Simulation summary

1. SiO2(101) (α-cristobalite, 4.9 single silanols/nm²), band of the Hf-O stretch of O bonded to Hf and Zn (mixed with the motion of the slab's own bonds; one mode per cell) at the reacting site after the step Hf-O-H* + ZnEt2 → Hf-O-ZnEt* + C2H6 (earlier: HfCl4 binds at O-H and loses Cl as HCl, then H2O replaces the grafted group's Cl with OH, releasing HCl (three times)), cell area 1.6 nm²: rev-vdW-DF2 (remark: the product may have lower forms) average length of the stretching bonds 1.980 angstrom